formula; functional; remark; singlet TS enthalpy at 298 K with respect to the isolated reactants (step 1 of 2) [kJ/mol]
the gas-phase ligand exchange MoF6 + TiCl4 → MoClF5 + TiCl3F; PW6B95-D3(BJ)//ωB97X-D3(BJ) (ωB97X-V for some structures); not checked against measurements; 33.9